Simulation summary

Q: What does r2SCAN give for V8Nb3TiB8C4 (Cmmm)?
A: The net magnetic moment is 0.00 μB/atom.